Compound & Space group & Theory & Mean linear thermal expansion coefficient at 300 K (full QHA, PBEsol) [×10⁻⁶ K⁻¹] & PBEsol thermal expansion mode cancellation ratio −α_neg/α_pos at 300 K [%] \\
\hline
CuGe2P2 & I4_1/amd, #141 & PBEsol & 5.5 & 27 \\